{"compound": "Ti3Mn8Al5", "space_group": "I4/mmm", "method": "DFT (r2SCAN)", "mass per unit volume [g/cm3]": 5.24, "cohesion energy [eV/atom]": 3.94, "density of states at the Fermi energy [per eV per atom]": 0.502}
{"compound": "La2Ir2Zn", "space_group": "Immm, #71", "method": "DFT (r2SCAN)", "mass per unit volume [g/cm3]": 10.97, "energy above the convex hull of competing phases [meV per atom]": -5, "cohesion energy [eV/atom]": 5.44, "density of states at the Fermi energy [per eV per atom]": 0.65}
{"compound": "Li3NbS4", "space_group": "I-42m, #121", "experimental value": "Li3NbS4 (rock salt): density 2.92 g/cm³ (powder, mechanochemically prepared, may contain amorphous phase, gas pycnometry)", "method": "DFT (r2SCAN)", "mass per unit volume [g/cm3]": 2.31, "energy above the convex hull of competing phases [meV per atom]": -10}
{"compound": "NaGdTi2O6", "space_group": "Pmn21", "method": "DFT (r2SCAN)", "mass per unit volume [g/cm3]": 5.55, "cohesion energy [eV/atom]": 6.44}
{"compound": "Zn(SCN)2", "space_group": "I-4, #82", "method": "DFT (r2SCAN)", "mass per unit volume [g/cm3]": 2.08, "energy above the convex hull of competing phases [meV per atom]": 284, "cohesion energy [eV/atom]": 4.60}
{"compound": "dittmarite-type KMnPO4·H2O", "method": "r2SCAN+U+rVV10", "mass per unit volume [g/cm3]": 3.05, "energy above the convex hull of competing phases [meV per atom]": -31}
{"compound": "LiCu2P2", "space_group": "I4/mmm, #139", "method": "DFT (r2SCAN)", "mass per unit volume [g/cm3]": 4.62, "energy above the convex hull of competing phases [meV per atom]": -21, "density of states at the Fermi energy [per eV per atom]": 0.19}
{"compound": "Pb3HgBr6", "space_group": "P2_1/m, #11", "method": "r2SCAN+rVV10", "mass per unit volume [g/cm3]": 7.02, "cohesion energy [eV/atom]": 2.81}